DFT results

Sr2TiRuO6 (P4/mmm, #123), pressure: 3 GPa by HSE06 -> net magnetic moment μ 0.20 μB per atom
FeAl (Pm-3m, #221) by PBE (remark: without LO-TO splitting) -> top zone-centre optical mode 346 1/cm
Mo3AlC2 MAX phase, -2.4% isotropic strain within the (0001) plane by PBEsol -> volume per atom 11.9 Å^3/atom
CoNiGeSi (Pmm2, #25), -1% isotropic strain within the (100) plane by LAK (remark: doubtful: the average over energy may be far from the value at the Fermi level itself, and can even change the other way) -> DOS within ~0.2 eV of E_F 0.530 states/eV per atom